RPBE on r2SCAN geometries predicts that an indium atom occupying a boron lattice site in zirconium diboride (ZrB2) [#191] (Δμi ≤ 0 and vacancy E_f ≥ 0 as the only bounds on the rich limits, no limits from other compounds) (remark: not checked against measurements; may not be converged with the cell's size) has an In impurity formation energy in the Zr-rich limit, referenced to bulk In of 5.29 eV and an In impurity formation energy in the B-rich limit, referenced to bulk In of 6.78 eV.
DFT-r2SCAN predicts that Os on Ta's site in Ta4N3 [I4/mmm] (vacancy-ordered rock-salt structure, the lowest of the inequivalent sites) (remark: not checked against measurements; the ideal crystal is unstable in this method) has a defect formation energy of dissolved Os, chemical potentials fixed by bulk Os and bulk Ta of 3.08 eV.
optB86b-vdW on r2SCAN geometries gives a rhenium atom occupying a tantalum lattice site in Ta4N5 [#87] (remark: not checked against measurements) a defect formation energy of dissolved Re, chemical potentials fixed by bulk Re and bulk Ta of 3.38 eV.
PBEsol on rescaled r2SCAN geometries predicts that Cl bound to the Al vacancy in TiAlN2 [#141] (Cl coordinated by 6 N, 3 Ti and 1 Al, one Ti atom moved onto a site of Al, vacancy formation energy included, Cl referenced to Cl2 gas, removed Al referenced to elemental Al) (remark: not checked against measurements) has a heat of solution without zero-point correction of 6.86 eV and an impurity solution energy after r2SCAN zero-point correction of 6.91 eV.
DD-PBE0 on r2SCAN geometries gives an extra Sb atom in amorphous sp²-bonded BN (charge +3, Fermi level at mid-gap, mean over cells' lowest sites) (remark: not checked against measurements; the glass is a bond-switching model; the glass settled further in some cells) a solution energy relative to a free antimony atom of 1.41 eV.
PBEsol on r2SCAN geometries gives a niobium atom occupying a silicon lattice site in tungsten disilicide (WSi2) [#139] (remark: not checked against measurements; may not be converged with the cell's size) a defect formation energy of dissolved Nb, chemical potentials fixed by bulk Nb and bulk Si of 2.93 eV.
DFT-r2SCAN predicts that a substitutional yttrium impurity in copper (Cu) [#225] (remark: not checked against measurements) has a dissolution energy of Y, referenced to bulk Y of 0.86 eV.
rev-vdW-DF2 on r2SCAN+rVV10 geometries predicts that one H2 molecule in HfAl2O5 in the amorphous state (most stable location in one simulation box, center-to-nearest-atom distance in undisturbed glass: 2.29 Å, shortest contact: H···O 2.01 Å) (remark: not checked against measurements; a learned potential made the glass; for the intact gas, which may also react with the glass) has a solution energy E_sol (gas-phase reference, negative = bound) of 0.41 eV.
r2SCAN+rVV10 on r2SCAN geometries gives an excess Zr atom in non-crystalline HfO2 (q = +1, EF = Eg/2 above the VBM, average of the lowest-energy sites of all cells) (remark: not checked against measurements; a learned potential made the glass; charge or spin leaves the guest in some cells) a dissolution energy relative to bulk Zr of -0.90 eV and a solution energy relative to a free zirconium atom of -6.85 eV.
DFT-r2SCAN gives an excess K atom in non-crystalline Mo2C (starting positions at the largest voids, after relaxation, mean over sites) (remark: not checked against measurements; a learned potential made the glass) a dissolution energy relative to bulk K of 4.28 eV.
PBEsol on rescaled r2SCAN geometries predicts that C trapped at a vacancy of Ti in TiN [Fm-3m] (C next to 1 N, host N displaced off the lattice sites, including the vacancy's formation, C taken from CH4 with release of H2, removed Ti referred to the pure element) (remark: not checked against measurements) has a heat of solution without zero-point correction of 9.40 eV and an impurity solution energy after r2SCAN zero-point correction of 8.90 eV.
HSE06 on r2SCAN geometries predicts that an isolated Co atom dissolved in bond-switching-generated amorphous SiO2 of standard density (q = -1, EF = Eg/2 above the VBM, average of the lowest-energy sites of all cells) (remark: not checked against measurements; the glass is a bond-switching model) has a solution energy relative to a free cobalt atom of 1.37 eV.
RPBE on r2SCAN geometries gives Hf on Ni's site in Ni3Si [Pm-3m] (remark: not checked against measurements) a defect formation energy of dissolved Hf, chemical potentials fixed by bulk Hf and bulk Ni of 0.59 eV.
RPBE on r2SCAN geometries predicts that an excess Ag atom in non-crystalline W39Si23N38 (starting positions at the largest voids, after relaxation, mean over sites) (remark: not checked against measurements; a learned potential made the glass; an estimate, as the glass settled further at some sites) has a dissolution energy relative to bulk Ag of 1.06 eV.
RPBE on r2SCAN geometries gives Ge on Nb's site in NbC [Fm-3m] (remark: not checked against measurements; the ideal crystal is unstable in this method) a defect formation energy of dissolved Ge, chemical potentials fixed by bulk Ge and bulk Nb of 4.45 eV.
r2SCAN+rVV10 on r2SCAN geometries gives an extra tin atom in phosphosilicate glass with a 1:8 P-to-Si ratio (q = +1, EF = Eg/2 above the VBM, average of the lowest-energy sites of all cells) (remark: not checked against measurements; the glass is a bond-switching model) a dissolution energy relative to bulk Sn of 1.72 eV and a solution energy relative to a free tin atom of -1.66 eV.
optB86b-vdW on r2SCAN geometries gives a gallium atom occupying a nickel lattice site in Ni2Al3 [#164] (remark: not checked against measurements) a defect formation energy of dissolved Ga, chemical potentials fixed by bulk Ga and bulk Ni of 1.62 eV.
PBE0-D3(BJ) on r2SCAN+rVV10 geometries predicts that one NH3 molecule in GeO2 in the amorphous state (most stable location in one simulation box, center-to-nearest-atom distance in undisturbed glass: 2.54 Å, shortest contact: H···O 1.79 Å) (remark: not checked against measurements; a learned potential made the glass) has a solution energy E_sol (gas-phase reference, negative = bound) of -1.36 eV.
PBEsol on r2SCAN geometries predicts that In on Si's site in Pd2Si [P-62m] (the lowest of the inequivalent sites) (remark: not checked against measurements) has a defect formation energy of dissolved In, chemical potentials fixed by bulk In and bulk Si of 0.85 eV.
PBE0-D3(BJ) on r2SCAN+rVV10 geometries predicts that one NO molecule in TiSi2O6 in the amorphous state (most stable location in one simulation box, center-to-nearest-atom distance in undisturbed glass: 2.79 Å, shortest contact: N···Ti 2.64 Å) (remark: not checked against measurements; a learned potential made the glass; the search can miss sites where the gas takes an electron or reacts) has a solution energy E_sol (gas-phase reference, negative = bound) of -0.34 eV.
optB86b-vdW on r2SCAN geometries predicts that a rhodium atom occupying a nitrogen lattice site in tantalum nitride (TaN) [#189] (remark: not checked against measurements; may not be converged with the cell's size) has a heat of solution of rhodium (references: bulk Rh, N2) of 7.47 eV.
optB86b-vdW on r2SCAN geometries gives W on Pt's site in PtAl2 [Fm-3m] (rich limits set by the pure elements or spontaneous vacancies, ignoring other compounds) (remark: not checked against measurements) a W impurity formation energy in the Pt-rich limit, referenced to bulk W of 4.82 eV and a W impurity formation energy in the Al-rich limit, referenced to bulk W of 2.16 eV.
RPBE on r2SCAN geometries gives a rhenium atom occupying a silicon lattice site in trimolybdenum silicide (Mo3Si) [#223] (remark: not checked against measurements) a defect formation energy of dissolved Re, chemical potentials fixed by bulk Re and bulk Si of 1.85 eV.
PBE0-D3(BJ) on r2SCAN+rVV10 geometries gives one He atom in In2O3 in the amorphous state (most stable location in one simulation box, center-to-nearest-atom distance in undisturbed glass: 2.6 Å, shortest contact: He···O 2.62 Å) (remark: not checked against measurements; a learned potential made the glass) a solution energy E_sol (gas-phase reference, negative = bound) of 0.07 eV.
optB86b-vdW on r2SCAN geometries gives Ru on Ni's site in Ni2Si [Pnma] (the lowest of the inequivalent sites) (remark: not checked against measurements) a defect formation energy of dissolved Ru, chemical potentials fixed by bulk Ru and bulk Ni of 0.13 eV.
PBEsol on r2SCAN geometries gives a-SiOC with 9% C and no H, with a single Mg interstitial (charge 0 e, most stable site in each amorphous cell, cell-averaged) (remark: not checked against measurements; the glass is a bond-switching model) a dissolution energy relative to bulk Mg of -0.30 eV and a solution energy relative to a free magnesium atom of -2.02 eV.
PBEsol on r2SCAN geometries gives an excess V atom in non-crystalline Ir45Ta55 (starting positions at the largest voids, after relaxation, mean over sites) (remark: not checked against measurements; a learned potential made the glass) a dissolution energy relative to bulk V of -0.02 eV and a solution energy at the saddle point of the lowest-barrier hop, relative to bulk V of 1.27 eV.
DD-PBE0 on r2SCAN geometries gives an excess Ru atom in non-crystalline Ge2As3Se5 (q = +2, EF = Eg/2 above the VBM, average of the lowest-energy sites of all cells) (remark: not checked against measurements; a learned potential made the glass; the guest binds to a flaw of the glass in some cells; the glass settled further in some cells) a solution energy relative to a free ruthenium atom of -5.01 eV.